Simulation summary

Zr5Sn4 (P63/mcm, no. 193) (structure optimized with r2SCAN) was studied in r2SCAN + SOC + Boltzmann transport with a constant mean free path (remark: the same calculation in r2SCAN missed its lab check; so anisotropic that a polycrystal's value can lie far from the mean), where its ordinary weak-field Hall coefficient at 295 K (negative if electron-like) (field along a) equals 2.32 ×10⁻¹⁰ m³/C, its ordinary weak-field Hall coefficient at 295 K (negative if electron-like) (field along c) equals 7.48 ×10⁻¹⁰ m³/C and its ordinary weak-field Hall coefficient at 295 K (negative if electron-like) (averaged over directions) equals 4.04 ×10⁻¹⁰ m³/C.

Within r2SCAN + SOC + Boltzmann transport with a constant mean free path, Nb2CS2 (R-3m) (r2SCAN structure) (remark: the same calculation in r2SCAN missed its lab check; without dispersion, so weakly bound layers or chains may lie too far apart; the mean Hall coefficient's sign depends on the scattering that is assumed; so anisotropic that a polycrystal's value can lie far from the mean) is found to have an ordinary weak-field Hall coefficient at 295 K (negative if electron-like) (field along a) of 1.72 ×10⁻¹⁰ m³/C, an ordinary weak-field Hall coefficient at 295 K (negative if electron-like) (field along c) of -6.32 ×10⁻¹⁰ m³/C and an ordinary weak-field Hall coefficient at 295 K (negative if electron-like) (averaged over directions) of -0.959 ×10⁻¹⁰ m³/C.

Within HSE06 + Boltzmann transport with a constant relaxation time, LuRu3B2 (P6/mmm, no. 191) (structure optimized with r2SCAN) (remark: the same calculation in r2SCAN missed its lab check on Hall coefficients for a constant mean free path) is found to have an ordinary weak-field Hall coefficient at 295 K (negative if electron-like) (field along a) of 1.53 ×10⁻¹⁰ m³/C, an ordinary weak-field Hall coefficient at 295 K (negative if electron-like) (field along c) of 2.29 ×10⁻¹⁰ m³/C and an ordinary weak-field Hall coefficient at 295 K (negative if electron-like) (averaged over directions) of 1.78 ×10⁻¹⁰ m³/C.

Within LAK + Boltzmann transport with a constant relaxation time, Cu3AsS4 (P-43m, no. 215) (structure optimized with r2SCAN) (remark: the same calculation in r2SCAN missed its lab check on Hall coefficients for a constant mean free path; the mean Hall coefficient's sign depends on the scattering that is assumed) is found to have an ordinary weak-field Hall coefficient at 295 K (negative if electron-like) of -8.12 ×10⁻¹⁰ m³/C.

Within r2SCAN + Boltzmann transport with a constant relaxation time, Heusler ScNi2Ga (structure optimized with r2SCAN) (remark: this method missed its lab check on Hall coefficients for a constant mean free path) is found to have an ordinary weak-field Hall coefficient at 295 K (negative if electron-like) of 0.847 ×10⁻¹⁰ m³/C.

Within r2SCAN + SOC + Boltzmann transport with a constant mean free path, L12 HfIr3 (structure optimized with r2SCAN) (remark: the same calculation in r2SCAN missed its lab check) is found to have an ordinary weak-field Hall coefficient at 295 K (negative if electron-like) of 1.69 ×10⁻¹⁰ m³/C.

Nb5Se4 (I4/m, no. 87) (structure optimized with r2SCAN) was studied in PBEsol + Boltzmann transport with a constant relaxation time (remark: the same calculation in r2SCAN missed its lab check on Hall coefficients for a constant mean free path), where its ordinary weak-field Hall coefficient at 295 K (negative if electron-like) (field along a) equals -2.90 ×10⁻¹⁰ m³/C, its ordinary weak-field Hall coefficient at 295 K (negative if electron-like) (field along c) equals -7.10 ×10⁻¹⁰ m³/C and its ordinary weak-field Hall coefficient at 295 K (negative if electron-like) (averaged over directions) equals -4.30 ×10⁻¹⁰ m³/C.

Within r2SCAN + Boltzmann transport with a constant relaxation time, Bi7Cu4S12 (C2/m, no. 12) (relaxed using the r2SCAN functional, b the shortest axis and a the longest) (remark: this method missed its lab check on Hall coefficients for a constant mean free path; a component's sign depends on the scattering that is assumed; so anisotropic that a polycrystal's value can lie far from the mean) is found to have an ordinary weak-field Hall coefficient at 295 K (negative if electron-like) (averaged over directions) of -58.8 ×10⁻¹⁰ m³/C.

Na2Ca2Ta3O10 (I4/mmm, no. 139) (structure optimized with r2SCAN) was studied in r2SCAN + SOC + Boltzmann transport with a constant mean free path (remark: the same calculation in r2SCAN missed its lab check; the mean Hall coefficient's sign depends on the scattering that is assumed; may not be converged; so anisotropic that a polycrystal's value can lie far from the mean; numerically unsure, as it hardly conducts in one direction), where its ordinary weak-field Hall coefficient at 295 K (negative if electron-like) (field along a) equals -47.1 ×10⁻¹⁰ m³/C, its ordinary weak-field Hall coefficient at 295 K (negative if electron-like) (field along c) equals -14.2 ×10⁻¹⁰ m³/C and its ordinary weak-field Hall coefficient at 295 K (negative if electron-like) (averaged over directions) equals -36.1 ×10⁻¹⁰ m³/C.

Within HSE06 + Boltzmann transport with a constant relaxation time, MgZn2-type KNa2 (structure optimized with r2SCAN) (remark: the same calculation in r2SCAN missed its lab check on Hall coefficients for a constant mean free path; a lower, magnetic state may exist) is found to have an ordinary weak-field Hall coefficient at 295 K (negative if electron-like) (field along a) of -3.67 ×10⁻¹⁰ m³/C, an ordinary weak-field Hall coefficient at 295 K (negative if electron-like) (field along c) of -2.57 ×10⁻¹⁰ m³/C and an ordinary weak-field Hall coefficient at 295 K (negative if electron-like) (averaged over directions) of -3.31 ×10⁻¹⁰ m³/C.

Within r2SCAN + SOC + Boltzmann transport with a constant mean free path, Y3NiAl3Ge2 (P-62m, no. 189) (structure optimized with r2SCAN) (remark: the same calculation in r2SCAN missed its lab check; a component's sign depends on the scattering that is assumed) is found to have an ordinary weak-field Hall coefficient at 295 K (negative if electron-like) (field along a) of -0.550 ×10⁻¹⁰ m³/C, an ordinary weak-field Hall coefficient at 295 K (negative if electron-like) (field along c) of -0.797 ×10⁻¹⁰ m³/C and an ordinary weak-field Hall coefficient at 295 K (negative if electron-like) (averaged over directions) of -0.632 ×10⁻¹⁰ m³/C.

Ta3B4 (Immm) (r2SCAN structure, axes a < b < c) was studied in r2SCAN + Boltzmann transport with a constant relaxation time (remark: this method missed its lab check on Hall coefficients for a constant mean free path; a component's sign depends on the scattering that is assumed), where its ordinary weak-field Hall coefficient at 295 K (negative if electron-like) (field along a) equals -3.19 ×10⁻¹⁰ m³/C, its ordinary weak-field Hall coefficient at 295 K (negative if electron-like) (field along b) equals -0.316 ×10⁻¹⁰ m³/C, its ordinary weak-field Hall coefficient at 295 K (negative if electron-like) (field along c) equals -1.52 ×10⁻¹⁰ m³/C and its ordinary weak-field Hall coefficient at 295 K (negative if electron-like) (averaged over directions) equals -1.67 ×10⁻¹⁰ m³/C.

Within r2SCAN + SOC + Boltzmann transport with a constant relaxation time, RhBi3 (Pnma, no. 62) (structure optimized with r2SCAN, axes chosen so that c > a > b) (remark: the same calculation in r2SCAN missed its lab check on Hall coefficients for a constant mean free path; without dispersion, so weakly bound layers or chains may lie too far apart; the mean Hall coefficient's sign depends on the scattering that is assumed; so anisotropic that a polycrystal's value can lie far from the mean) is found to have an ordinary weak-field Hall coefficient at 295 K (negative if electron-like) (field along a) of -2.57 ×10⁻¹⁰ m³/C, an ordinary weak-field Hall coefficient at 295 K (negative if electron-like) (field along b) of 1.50 ×10⁻¹⁰ m³/C, an ordinary weak-field Hall coefficient at 295 K (negative if electron-like) (field along c) of -3.33 ×10⁻¹⁰ m³/C and an ordinary weak-field Hall coefficient at 295 K (negative if electron-like) (averaged over directions) of -1.47 ×10⁻¹⁰ m³/C.

Hf2In5 (P4/mbm, no. 127) (structure optimized with r2SCAN) was studied in LAK + Boltzmann transport with a constant relaxation time (remark: the same calculation in r2SCAN missed its lab check on Hall coefficients for a constant mean free path; so anisotropic that a polycrystal's value can lie far from the mean), where its ordinary weak-field Hall coefficient at 295 K (negative if electron-like) (field along a) equals 6.34 ×10⁻¹⁰ m³/C, its ordinary weak-field Hall coefficient at 295 K (negative if electron-like) (field along c) equals 3.50 ×10⁻¹⁰ m³/C and its ordinary weak-field Hall coefficient at 295 K (negative if electron-like) (averaged over directions) equals 5.39 ×10⁻¹⁰ m³/C.

Li2Ni12P7 (P-6, no. 174) (structure optimized with r2SCAN) was studied in r2SCAN + Boltzmann transport with a constant mean free path (remark: this method missed its lab check; a component's sign depends on the scattering that is assumed; so anisotropic that a polycrystal's value can lie far from the mean), where its ordinary weak-field Hall coefficient at 295 K (negative if electron-like) (field along a) equals 2.73 ×10⁻¹⁰ m³/C, its ordinary weak-field Hall coefficient at 295 K (negative if electron-like) (field along c) equals 0.063 ×10⁻¹⁰ m³/C and its ordinary weak-field Hall coefficient at 295 K (negative if electron-like) (averaged over directions) equals 1.84 ×10⁻¹⁰ m³/C.

LaZn4 (Cmcm) (r2SCAN structure, axes c < a < b) was studied in LAK + Boltzmann transport with a constant relaxation time (remark: the same calculation in r2SCAN missed its lab check on Hall coefficients for a constant mean free path), where its ordinary weak-field Hall coefficient at 295 K (negative if electron-like) (field along a) equals 3.11 ×10⁻¹⁰ m³/C, its ordinary weak-field Hall coefficient at 295 K (negative if electron-like) (field along b) equals -2.89 ×10⁻¹⁰ m³/C, its ordinary weak-field Hall coefficient at 295 K (negative if electron-like) (field along c) equals -0.647 ×10⁻¹⁰ m³/C and its ordinary weak-field Hall coefficient at 295 K (negative if electron-like) (averaged over directions) equals -0.143 ×10⁻¹⁰ m³/C.

rock-salt scandium monosulfide (structure optimized with r2SCAN) was studied in HSE06 + Boltzmann transport with a constant relaxation time (remark: the same calculation in r2SCAN missed its lab check on Hall coefficients for a constant mean free path), where its ordinary weak-field Hall coefficient at 295 K (negative if electron-like) equals -1.78 ×10⁻¹⁰ m³/C.

LaRh2P2 (P4/nmm, no. 129) (structure optimized with r2SCAN) was studied in HSE06 + Boltzmann transport with a constant relaxation time (remark: the same calculation in r2SCAN missed its lab check on Hall coefficients for a constant mean free path; so anisotropic that a polycrystal's value can lie far from the mean), where its ordinary weak-field Hall coefficient at 295 K (negative if electron-like) (field along a) equals 4.44 ×10⁻¹⁰ m³/C, its ordinary weak-field Hall coefficient at 295 K (negative if electron-like) (field along c) equals 3.22 ×10⁻¹⁰ m³/C and its ordinary weak-field Hall coefficient at 295 K (negative if electron-like) (averaged over directions) equals 4.03 ×10⁻¹⁰ m³/C.

Within r2SCAN + Boltzmann transport with a constant relaxation time, hexagonal close-packed strontium (structure optimized with r2SCAN) (remark: this method missed its lab check on Hall coefficients for a constant mean free path) is found to have an ordinary weak-field Hall coefficient at 295 K (negative if electron-like) (field along a) of 1.09 ×10⁻¹⁰ m³/C, an ordinary weak-field Hall coefficient at 295 K (negative if electron-like) (field along c) of 14.5 ×10⁻¹⁰ m³/C and an ordinary weak-field Hall coefficient at 295 K (negative if electron-like) (averaged over directions) of 5.58 ×10⁻¹⁰ m³/C.

LaPtGe (I41md, no. 109) (structure optimized with r2SCAN) was studied in LAK + Boltzmann transport with a constant mean free path (remark: the same calculation in r2SCAN missed its lab check), where its ordinary weak-field Hall coefficient at 295 K (negative if electron-like) (field along a) equals 3.29 ×10⁻¹⁰ m³/C, its ordinary weak-field Hall coefficient at 295 K (negative if electron-like) (field along c) equals 0.123 ×10⁻¹⁰ m³/C and its ordinary weak-field Hall coefficient at 295 K (negative if electron-like) (averaged over directions) equals 2.23 ×10⁻¹⁰ m³/C.

Within r2SCAN + Boltzmann transport with a constant relaxation time, YRhGe (Pnma, no. 62) (structure optimized with r2SCAN, axes chosen so that c > a > b) (remark: this method missed its lab check on Hall coefficients for a constant mean free path) is found to have an ordinary weak-field Hall coefficient at 295 K (negative if electron-like) (field along a) of 2.65 ×10⁻¹⁰ m³/C, an ordinary weak-field Hall coefficient at 295 K (negative if electron-like) (field along b) of 2.27 ×10⁻¹⁰ m³/C, an ordinary weak-field Hall coefficient at 295 K (negative if electron-like) (field along c) of -2.94 ×10⁻¹⁰ m³/C and an ordinary weak-field Hall coefficient at 295 K (negative if electron-like) (averaged over directions) of 0.661 ×10⁻¹⁰ m³/C.

L12 TiPd3 (structure optimized with r2SCAN) was studied in PBEsol + Boltzmann transport with a constant mean free path (remark: the same calculation in r2SCAN missed its lab check; the mean Hall coefficient's sign depends on the scattering that is assumed), where its ordinary weak-field Hall coefficient at 295 K (negative if electron-like) equals -12.0 ×10⁻¹⁰ m³/C.

Within LAK + Boltzmann transport with a constant relaxation time, Hf2Ga3 (Fdd2, no. 43) (r²SCAN geometry, c < a < b setting) (remark: the same calculation in r2SCAN missed its lab check on Hall coefficients for a constant mean free path) is found to have an ordinary weak-field Hall coefficient at 295 K (negative if electron-like) (field along a) of 2.47 ×10⁻¹⁰ m³/C, an ordinary weak-field Hall coefficient at 295 K (negative if electron-like) (field along b) of 0.827 ×10⁻¹⁰ m³/C, an ordinary weak-field Hall coefficient at 295 K (negative if electron-like) (field along c) of 5.62 ×10⁻¹⁰ m³/C and an ordinary weak-field Hall coefficient at 295 K (negative if electron-like) (averaged over directions) of 2.97 ×10⁻¹⁰ m³/C.

Zr3Te (I-4) (r2SCAN structure) was studied in LAK + Boltzmann transport with a constant relaxation time (remark: the same calculation in r2SCAN missed its lab check on Hall coefficients for a constant mean free path), where its ordinary weak-field Hall coefficient at 295 K (negative if electron-like) (field along a) equals -0.752 ×10⁻¹⁰ m³/C, its ordinary weak-field Hall coefficient at 295 K (negative if electron-like) (field along c) equals 10.7 ×10⁻¹⁰ m³/C and its ordinary weak-field Hall coefficient at 295 K (negative if electron-like) (averaged over directions) equals 3.07 ×10⁻¹⁰ m³/C.

Within PBEsol + Boltzmann transport with a constant mean free path, La3Ta2N6 (I4/mmm) (r2SCAN structure) (remark: the same calculation in r2SCAN missed its lab check; so anisotropic that a polycrystal's value can lie far from the mean) is found to have an ordinary weak-field Hall coefficient at 295 K (negative if electron-like) (field along a) of -26.2 ×10⁻¹⁰ m³/C, an ordinary weak-field Hall coefficient at 295 K (negative if electron-like) (field along c) of -10.7 ×10⁻¹⁰ m³/C and an ordinary weak-field Hall coefficient at 295 K (negative if electron-like) (averaged over directions) of -21.0 ×10⁻¹⁰ m³/C.

PdGa5 (I4/mcm, no. 140) (structure optimized with r2SCAN) was studied in PBEsol + Boltzmann transport with a constant relaxation time (remark: the same calculation in r2SCAN missed its lab check on Hall coefficients for a constant mean free path; so anisotropic that a polycrystal's value can lie far from the mean), where its ordinary weak-field Hall coefficient at 295 K (negative if electron-like) (field along a) equals 3.54 ×10⁻¹⁰ m³/C, its ordinary weak-field Hall coefficient at 295 K (negative if electron-like) (field along c) equals 4.23 ×10⁻¹⁰ m³/C and its ordinary weak-field Hall coefficient at 295 K (negative if electron-like) (averaged over directions) equals 3.77 ×10⁻¹⁰ m³/C.

Within HSE06 + Boltzmann transport with a constant mean free path, B2 MgAg (structure optimized with r2SCAN) (remark: the same calculation in r2SCAN missed its lab check) is found to have an ordinary weak-field Hall coefficient at 295 K (negative if electron-like) of 0.550 ×10⁻¹⁰ m³/C.

Within r2SCAN + Boltzmann transport with a constant mean free path, La2MgCu2 (P4/mbm, no. 127) (structure optimized with r2SCAN) (remark: this method missed its lab check) is found to have an ordinary weak-field Hall coefficient at 295 K (negative if electron-like) (field along a) of -1.09 ×10⁻¹⁰ m³/C, an ordinary weak-field Hall coefficient at 295 K (negative if electron-like) (field along c) of -3.00 ×10⁻¹⁰ m³/C and an ordinary weak-field Hall coefficient at 295 K (negative if electron-like) (averaged over directions) of -1.73 ×10⁻¹⁰ m³/C.

LaCu2Si2 (I4/mmm) (r2SCAN structure) was studied in r2SCAN + SOC + Boltzmann transport with a constant relaxation time (remark: the same calculation in r2SCAN missed its lab check on Hall coefficients for a constant mean free path), where its ordinary weak-field Hall coefficient at 295 K (negative if electron-like) (field along a) equals 3.19 ×10⁻¹⁰ m³/C, its ordinary weak-field Hall coefficient at 295 K (negative if electron-like) (field along c) equals 1.09 ×10⁻¹⁰ m³/C and its ordinary weak-field Hall coefficient at 295 K (negative if electron-like) (averaged over directions) equals 2.49 ×10⁻¹⁰ m³/C.

Sr3Ir4Sn4 (I-43m, no. 217) (structure optimized with r2SCAN) was studied in HSE06 + Boltzmann transport with a constant mean free path (remark: the same calculation in r2SCAN missed its lab check; the mean Hall coefficient's sign depends on the scattering that is assumed), where its ordinary weak-field Hall coefficient at 295 K (negative if electron-like) equals -1.15 ×10⁻¹⁰ m³/C.

Ni2CuSb (Fm-3m) (r2SCAN structure) was studied in LAK + Boltzmann transport with a constant mean free path (remark: the same calculation in r2SCAN missed its lab check; the lattice has imaginary phonons at 295 K in one or more functionals), where its ordinary weak-field Hall coefficient at 295 K (negative if electron-like) equals 0.578 ×10⁻¹⁰ m³/C.

Hf3Al3C5 (P63/mmc) (r2SCAN structure) was studied in r2SCAN + SOC + Boltzmann transport with a constant mean free path (remark: the same calculation in r2SCAN missed its lab check; so anisotropic that a polycrystal's value can lie far from the mean; numerically unsure, as it hardly conducts in one direction), where its ordinary weak-field Hall coefficient at 295 K (negative if electron-like) (field along a) equals -4.47 ×10⁻¹⁰ m³/C, its ordinary weak-field Hall coefficient at 295 K (negative if electron-like) (field along c) equals -6.28 ×10⁻¹⁰ m³/C and its ordinary weak-field Hall coefficient at 295 K (negative if electron-like) (averaged over directions) equals -5.07 ×10⁻¹⁰ m³/C.